1. ZnO in the P63mc structure containing 8.8×10²⁰ niobium impurities per cubic centimeter on 2.08% of the zinc lattice positions, periodic array of neutral dopants, at the undoped r2SCAN lattice, site symmetry m, no spin-orbit coupling: LAK on r2SCAN geometries (remark: not checked against measurements; another form is close in energy, and other methods may prefer it) mean energy of the second-lowest majority-spin Nb d level in the conduction band (above the valence band edge) 2.90 eV, bottom of the second-lowest majority-spin Nb d level in the conduction band (above the valence band edge) 2.83 eV, top of the second-lowest majority-spin Nb d level in the conduction band (above the valence band edge) 2.91 eV, filling of the second-lowest majority-spin Nb d level in the conduction band 20 %, share on Nb of the second-lowest majority-spin Nb d level in the conduction band 75 %
2. Nb-doped β-Ga2O3 (C2/m, 4.17% of Ga sites substituted, 1.6×10²¹ cm⁻³), uncharged dopants in a regular array, each next to 6 oxygen atoms, r2SCAN lattice as before doping, mirror-only site symmetry, SOC ignored: TASK on r2SCAN geometries (remark: not checked against measurements; dopant states pin the Fermi level, so the carrier count is an estimate) mean energy of the second-lowest majority-spin Nb d level in the conduction band (above the valence band edge) 5.16 eV, bottom of the second-lowest majority-spin Nb d level in the conduction band (above the valence band edge) 5.12 eV, top of the second-lowest majority-spin Nb d level in the conduction band (above the valence band edge) 5.18 eV, filling of the second-lowest majority-spin Nb d level in the conduction band 0.0 %, share on Nb of the second-lowest majority-spin Nb d level in the conduction band 80 %
3. hexagonal ZnO (P63mc) with Nb substituting for 2.78% of the Zn atoms (1.2×10²¹ cm⁻³), periodic array of neutral dopants, at the undoped r2SCAN lattice, site symmetry m, no spin-orbit coupling: TASK on r2SCAN geometries (remark: not checked against measurements; another form is close in energy, and other methods may prefer it) mean energy of the second-lowest majority-spin Nb d level in the conduction band (above the valence band edge) 5.25 eV, bottom of the second-lowest majority-spin Nb d level in the conduction band (above the valence band edge) 4.78 eV, top of the second-lowest majority-spin Nb d level in the conduction band (above the valence band edge) 6.13 eV, filling of the second-lowest majority-spin Nb d level in the conduction band 0.0 %, share on Nb of the second-lowest majority-spin Nb d level in the conduction band 50 %
4. InGaZnO4 (R3m) containing 3.1×10²¹ cm⁻³ of Nb_In defects (25% of In sites), crystal with Ga and Zn in separate layers, periodic array of neutral dopants, at the undoped r2SCAN lattice, site symmetry 3m, no spin-orbit coupling: HSE06 on r2SCAN geometries (remark: not checked against measurements; another form is close in energy, and other methods may prefer it; its carriers are neither clearly free nor bound) mean energy of the second-lowest majority-spin Nb d level in the conduction band (above the valence band edge) 4.62 eV, bottom of the second-lowest majority-spin Nb d level in the conduction band (above the valence band edge) 4.34 eV, top of the second-lowest majority-spin Nb d level in the conduction band (above the valence band edge) 4.80 eV, filling of the second-lowest majority-spin Nb d level in the conduction band 34 %, share on Nb of the second-lowest majority-spin Nb d level in the conduction band 74 %
5. InGaZnO4 (R3m) containing 3.1×10²¹ cm⁻³ of Nb_Ga defects (25% of Ga sites), host crystal with unmixed Ga and Zn layers at its undoped r2SCAN lattice constants, regularly spaced neutral dopants on sites with mirror symmetry only, without spin-orbit effects: LAK on r2SCAN geometries (remark: not checked against measurements; another form is close in energy, and other methods may prefer it; dopant states pin the Fermi level, so the carrier count is an estimate) mean energy of the second-lowest majority-spin Nb d level in the conduction band (above the valence band edge) 3.83 eV, bottom of the second-lowest majority-spin Nb d level in the conduction band (above the valence band edge) 3.46 eV, top of the second-lowest majority-spin Nb d level in the conduction band (above the valence band edge) 4.03 eV, filling of the second-lowest majority-spin Nb d level in the conduction band 34 %, share on Nb of the second-lowest majority-spin Nb d level in the conduction band 62 %